{"formula": "Ag2InSbSe4", "sg": "Fmmm, orthorhombic", "xc": "HSE06", "remark": "doubtful: it includes the strain energy of another functional's geometry", "E − E(I-4m2 ordering) [meV atom⁻¹]": 69.31}
{"formula": "In2Ga2BAs5", "sg": "Imm2, orthorhombic", "case": "Imm2 ordering, 20% unlike pairs", "xc": "PBEsol", "remark": "doubtful: it relaxed to a cell whose proportions differ from the given one's by over 8%", "E − E(I-4m2 ordering) [meV atom⁻¹]": -2.458}
{"formula": "BaFeCoP2", "sg": "C2", "xc": "HISS", "remark": "doubtful: it includes the strain energy of another functional's geometry", "E − E(I-4m2 ordering) [meV atom⁻¹]": 9.313}
{"formula": "magnesium cadmium zinc oxide MgCd2Zn2O5", "sg": "C2, monoclinic", "xc": "HSE06", "remark": "doubtful: it includes the strain energy of another functional's geometry", "E − E(I-4m2 ordering) [meV atom⁻¹]": -2.439}
{"formula": "Pb4SSe2Te", "sg": "Fmmm, orthorhombic", "xc": "PET-MAD-S 1.6 (machine-learned potential)", "E − E(I-4m2 ordering) [meV atom⁻¹]": -7.955}